bare monoclinic ZrO2(-111), surface Zr atom (bonded to 6 O, and to F of the adsorbate; 1.2 Å below the adsorbate-free surface's top heavy atom) beside intact adsorbed SF6, coverage 0.75 per nm² by r²SCAN+rVV10 → Zr-O bond length (min) 2.02 angstrom, longest Zr-O bond distance 2.25 angstrom, distance from surface Zr to the bonded F atom of the adsorbate 2.68 angstrom